DFT results

AgHS (C2/m), neutral oxygen interstitial, relative to the pure elements, supercell of 24 atoms
functional: DFT (r2SCAN)
ΔEf: -0.6 eV

tungsten aluminum nitride WAlN₂ (P3m1), neutral nitrogen self-interstitial, relative to the pure elements, supercell of 32 atoms
functional: hybrid DFT (HSE06)
remark: doubtful: it includes the strain energy of another functional's geometry
ΔEf: 0.9 eV

Sn2AsTe (P-3m1), neutral Sn-on-As antisite (site 1 of 2), 36-atom cell, from the pure elements
functional: DFT (r2SCAN)
ΔEf: 0.4 eV

strontium palladium antimonide Sr₃Pd₄Sb₄ (Pmmm), neutral palladium-on-antimony antisite defect (10-fold site), relative to the pure elements, supercell of 33 atoms
functional: hybrid DFT (HSE06)
remark: doubtful: it includes the strain energy of another functional's geometry
ΔEf: 1.7 eV

intermetallic Y₂AgGa₉ (P4/mmm), neutral gallium vacancy (site 3 of 4), relative to the pure elements, supercell of 24 atoms
functional: DFT-PBEsol
ΔEf: 0.9 eV

Ga₆P₅Sb (Cm), neutral phosphorus vacancy (site 1 of 3), relative to the pure elements, supercell of 36 atoms
functional: DFT (LDA)
remark: doubtful: it includes the strain energy of another functional's geometry
ΔEf: 2.8 eV

MoW₃Se₃Te₅ (Cm), neutral selenium vacancy (site 2 of 3), relative to the pure elements, supercell of 24 atoms
functional: hybrid DFT (HSE06)
remark: doubtful: it includes the strain energy of another functional's geometry
ΔEf: 3.4 eV

intermetallic ScZnGa₅ (P4/mmm), neutral gallium-on-zinc antisite defect, relative to the pure elements, supercell of 28 atoms
functional: hybrid DFT (HSE06)
remark: doubtful: it includes the strain energy of another functional's geometry
ΔEf: 0.5 eV

intermetallic Y₅Pd₂Ag (Fmmm), neutral silver vacancy, relative to the pure elements, supercell of 32 atoms
functional: DFT (r2SCAN)
ΔEf: 1.6 eV

lanthanum yttrium antimonide La₂YSb₂ (P4/mbm), neutral carbon interstitial, relative to the pure elements, supercell of 30 atoms
functional: DFT-PBEsol
ΔEf: -0.3 eV

intermetallic Ta₆W₅Ru (Immm), neutral ruthenium-on-tungsten antisite defect (site 3 of 3), relative to the pure elements, supercell of 24 atoms
functional: SOGGA
remark: doubtful: it includes the strain energy of another functional's geometry
ΔEf: -0.7 eV

ScInAl (P-6m2), neutral In-on-Sc antisite, 36-atom cell, from the pure elements
functional: DFT-PBEsol
ΔEf: 1.9 eV

Hf2Ta2NbC5 (I4/mmm), neutral Ta vacancy, 50-atom cell, from the pure elements
functional: DFT (r2SCAN)
ΔEf: 4.6 eV

lead cadmium tin telluride Pb₃CdSn₂Te₆ (Pm), neutral tellurium vacancy (next to 2 Cd, 2 Pb and 2 Sn), relative to the pure elements, supercell of 24 atoms
functional: optB88-vdW
remark: doubtful: it includes the strain energy of another functional's geometry
ΔEf: 1.8 eV

intermetallic RuRh₅Pd₂ (I4/mmm), neutral ruthenium vacancy, relative to the pure elements, supercell of 32 atoms
functional: PET-MAD-S 1.6 (machine-learned potential)
ΔEf: 1.7 eV

intermetallic Nb₂Mo₃ (R-3m), neutral niobium vacancy, in the niobium-rich limit, using a cell of 35 atoms
functional: GAM
remark: doubtful: it includes the strain energy of another functional's geometry
ΔEf: 5.9 eV

Ni₄CaAsP₂ (P4/mmm), neutral phosphorus vacancy, relative to the pure elements, supercell of 32 atoms
functional: hybrid DFT (HSE06)
remark: doubtful: it includes the strain energy of another functional's geometry
ΔEf: 1.9 eV

intermetallic ZrPdNiSn (F-43m), neutral zirconium vacancy, relative to the pure elements, supercell of 32 atoms
functional: DFT-PBEsol
ΔEf: 2.5 eV

TiZr₂SiO₈ (Cmm2), neutral zirconium vacancy (site 2 of 2), relative to the pure elements, supercell of 48 atoms
functional: hybrid DFT (HSE06)
ΔEf: 16.4 eV

intermetallic PdIn₂ (I4/mcm), neutral palladium self-interstitial, in the indium-rich limit, using a cell of 24 atoms
functional: DFT (r2SCAN)
ΔEf: 1.6 eV

intermetallic Nb₂V₅Mo₅ (C2/m), neutral vanadium vacancy (next to 6 Mo, 4 Nb and 4 V), relative to the pure elements, supercell of 36 atoms
functional: DFT (r2SCAN)
ΔEf: 4.0 eV

intermetallic AuNiBi (F-43m), neutral gold-on-bismuth antisite defect, relative to the pure elements, supercell of 24 atoms
functional: DFT (r2SCAN)
ΔEf: 0.8 eV

natisite-type TiNa₂GeO₅, neutral titanium-on-germanium antisite defect, relative to the pure elements, supercell of 36 atoms
functional: DFT-PBEsol
ΔEf: -3.8 eV

indium aluminum nitride In₃Al₂N₅ (R-3m), neutral nitrogen vacancy (site 1 of 3), relative to the pure elements, supercell of 70 atoms
functional: hybrid DFT (HSE06)
remark: doubtful: it includes the strain energy of another functional's geometry
ΔEf: 3.0 eV